First-principles data

The (105) face of InGaGe₂Te (space group Imma) was studied in r²SCAN+rVV10, where its surface energy σ equals 0.74 J m-2.
Within r²SCAN, CoPdZn₂ (space group I4/mmm) is found to have a bulk modulus of 147 GPa.
Cs₅Au₅HgBi₄ (space group P2/m) was studied in r²SCAN, where its cell volume per atom equals 42.4 A^3/atom.
ordered Sr₀.₅Ca₀.₅AuAs (space group P-3m1) was studied in r²SCAN+rVV10, where its cell volume per atom equals 23.1 A^3/atom.
SrGePN₃ (space group P2₁/c) was studied in r²SCAN, where its magnetization M equals 0.00 Bohr magnetons per atom.
Within r²SCAN, Th₁₁Os₁₄Ta₄B₂O₂₀ (space group P4/mmm) is found to have a magnetization M of 0.00 Bohr magnetons per atom.
BiCrGeO5 (space group P21/c) was studied in r²SCAN+U+rVV10, where its mass per unit volume equals 7.38 g/cm^3 and its energy above the lowest-energy combination of other phases equals 6 meV per atom.
Within r²SCAN, the (11-21) face of Zr₃Os₃BeSi₂ (space group P-62m) is found to have a surface energy σ of 2.61 J m-2.